{"formula": "anatase (TiO₂)", "case": "substitutional Ni impurity at the Ti site (NiTi), net spin 0 μB at charge 0 and 1 μB at charge -1", "xc": "HSE06", "remark": "the same atoms are lower as another defect; the host also self-traps holes; such energies were too low in their lab check", "vertical emission energy for radiative capture of a hole by the defect in charge state -1 [eV]": 0.18, "vertical photoionisation energy for hole release from charge state 0 [eV]": 2.07}
{"formula": "β-Ga2O3", "sg": "C2/m", "case": "Co on Ga's site, on the Ga site with 6 O neighbours at a mean 2.00 Å, net spin 2 μB at charge 0 and 3 μB at charge -1, in a metastable form at charge 0", "xc": "HSE06", "remark": "a lower electronic state was found; such energies were too low in their lab check", "Eem for electron capture at q = 0 (vertical, if radiative) [eV]": 0.80, "vertical photoionisation energy for electron release from charge state -1 [eV]": 3.19}
{"formula": "monoclinic HfO₂", "sg": "P2₁/c", "case": "N-N pair (NO–NO), on the O site with 3 Hf neighbours at a mean 2.08 Å and the O site with 3 Hf neighbours at a mean 2.08 Å, net spin 0 μB at charge 0 and 1 μB at charge -1, in a metastable form at charge -1", "xc": "HISS", "remark": "it has rearranged away from the named sites; one charge is never the lowest (negative U); the host also self-traps holes; such values missed their lab check", "vertical emission energy for radiative capture of a hole by the defect in charge state -1 [eV]": 4.26}
{"formula": "low quartz (SiO₂)", "case": "S-Zr pair (SO–ZrSi), net spin 1 μB at charge +3 and 0 μB at charge +2, in a metastable form at charge +2", "xc": "HISS", "remark": "it has rearranged away from the named sites; an unsure charge correction; such values missed their lab check", "Eem for electron capture at q = +3 (vertical, if radiative) [eV]": 5.70, "vertical photoionisation energy for hole release from charge state +3 [eV]": 3.27}
{"formula": "cubic GaAs", "case": "C-vacancy pair (CAs–VAs), net spin 1 μB at charge +1 and 0 μB at charge 0", "xc": "HSE06", "remark": "one charge is never the lowest (negative U); such energies were too low in their lab check", "Eem for electron capture at q = +1 (vertical, if radiative) [eV]": 0.58, "vertical photoionisation energy for hole release from charge state +1 [eV]": 0.77}
{"formula": "hexagonal La2O3", "sg": "P-3m1", "case": "Fe on La's site, net spin 6 μB at charge +1 and 5 μB at charge 0", "xc": "HISS", "remark": "the host also self-traps holes; such values missed their lab check", "vertical emission energy for radiative capture of a hole by the defect in charge state 0 [eV]": 0.11, "vertical photoionisation energy for hole release from charge state +1 [eV]": 2.48}
{"formula": "zinc-blende InP", "case": "substitutional Mn impurity at the In site (MnIn), net spin 4 μB at charge 0 and 5 μB at charge -1", "xc": "DD-r²SCAN", "remark": "depends on the cell's size; such values missed their lab check", "Eem for electron capture at q = 0 (vertical, if radiative) [eV]": 1.16, "vertical photoionisation energy for electron release from charge state -1 [eV]": 1.29, "vertical emission energy for radiative capture of a hole by the defect in charge state -1 [eV]": 0.19, "vertical photoionisation energy for hole release from charge state 0 [eV]": 0.32}
{"formula": "cubic Y2O3", "sg": "Ia-3", "case": "Zn on Y's site, on the Y site with 6 O neighbours at a mean 2.28 Å, net spin 3 μB at charge +2 and 2 μB at charge +1, in a metastable form at charge +1", "xc": "DD-r²SCAN", "remark": "the same atoms are lower as another defect; the spin is unsure; such values missed their lab check", "Eem for electron capture at q = +2 (vertical, if radiative) [eV]": 4.22}